Co2NbPt (space group P4/mmm, tetragonal), neutral Nb on the Pt site, supercell size: 32 atoms, reference: pure elements | PBEsol | defect formation energy: 1.8 eV
Fr2Ni3S4 (space group Fmmm, orthorhombic), neutral Ni vacancy (site 1 of 2), supercell size: 36 atoms, reference: pure elements | BEEF-vdW (remark: doubtful: it includes the strain energy of another functional's geometry) | defect formation energy: 2.0 eV
RbCaVCl6 (space group P312), neutral Ca interstitial, 27-atom cell, from the pure elements | TM (remark: doubtful: it includes the strain energy of another functional's geometry) | defect formation energy: -4.6 eV
CaZn4Ge3 (space group P4/mmm), neutral O interstitial, 32-atom cell, from the pure elements | optB86b-vdW (remark: doubtful: it includes the strain energy of another functional's geometry) | defect formation energy: -0.9 eV
As4HfNi3PdTiZr (space group P1, triclinic), neutral native As interstitial, supercell size: 33 atoms, reference: pure elements | PBEsol | defect formation energy: 1.6 eV
Hf2O6SnSr (space group R3, rhombohedral), neutral O vacancy (next to 2 Hf and 1 Sn), supercell size: 30 atoms, reference: pure elements | vdW-DF-cx (remark: doubtful: it includes the strain energy of another functional's geometry) | defect formation energy: 5.5 eV
AuCdCsSe2 (space group C2/m, monoclinic), neutral Cs vacancy, supercell size: 30 atoms, reference: pure elements | mBEEF (remark: doubtful: it includes the strain energy of another functional's geometry) | defect formation energy: 3.3 eV
AuCu5 (space group P-62m, hexagonal), neutral Cu vacancy (next to 2 Au and 10 Cu), 36-atom supercell, Cu-rich conditions | AM05 (remark: doubtful: it includes the strain energy of another functional's geometry) | defect formation energy: 1.1 eV
Si3TiWZr3 (space group P-6c2, hexagonal), neutral native Si interstitial, supercell size: 32 atoms, reference: pure elements | r²SCAN | defect formation energy: 0.4 eV
zinc oxide (space group P3m1, trigonal), neutral O vacancy (site 1 of 6), 36-atom supercell, O-rich conditions | r²SCAN+D3(BJ)-ATM | defect formation energy: 4.2 eV
AuCa2Ga4Pd3 (space group P-4m2, tetragonal), neutral Pd vacancy (4-fold site), supercell size: 30 atoms, reference: pure elements | HSE06 (remark: doubtful: it includes the strain energy of another functional's geometry) | defect formation energy: 1.5 eV
LaYS2 (space group R-3m), neutral S vacancy, 28-atom cell, from the pure elements | MS0 (remark: doubtful: it includes the strain energy of another functional's geometry) | defect formation energy: 4.6 eV
PtS3SeSn (space group Cm, monoclinic), neutral S on the Se site, supercell size: 36 atoms, reference: pure elements | PET-OMAD-S+D3(BJ) (machine-learned potential) (remark: doubtful: it relaxed to a cell whose proportions differ from the given one's by over 8%) | defect formation energy: -0.4 eV
Nb4AlB (space group P4/mcc), neutral B-on-Al antisite, 24-atom cell, from the pure elements | r²SCAN | defect formation energy: 0.5 eV
GeSi7 (space group R3m, rhombohedral), neutral Ge vacancy (site 1 of 2), 48-atom supercell, Ge-rich conditions | r²SCAN+SOC (remark: doubtful: it includes the strain energy of another functional's geometry) | defect formation energy: 3.7 eV
CoGe4Ni7 (space group Pm, monoclinic), neutral Ni vacancy (site 3 of 7), supercell size: 24 atoms, reference: pure elements | PBEsol | defect formation energy: 0.6 eV